DFT results

| formula | case | method | effective coordination number of Ca | average bond length of Ca [Å] | effective coordination number of Zr | average bond length of Zr [Å] | effective coordination number of O | average bond length of O [Å] |
|---|---|---|---|---|---|---|---|---|
| monoclinic (P21/c) ZrO2 with Ca on 3.12% of the cation sites and compensating vacancies on 1.56% of the O sites | clamped to the polar phase's (111) plane at +2% biaxial strain, in its own lowest orientation, one quasi-random Zr31CaO63 cell | r2SCAN+rVV10 | 5.9 | 2.282 | 6.6 | 2.138 | 3.4 | 2.137 |